Calculated properties

Formula; Case; Theory; Mayer bond order for the additional inter-reactant O-Al bond; Overall charge on the first reactant's atoms by Hirshfeld (stockholder) partitioning [e]
product complex of the gas-phase ligand exchange Ir(acac)3 + AlH3 → IrH(acac)2 + AlH2(acac); "singlet; acac: acetylacetonate"; ωB97X-D3(BJ); 0.38; 0.04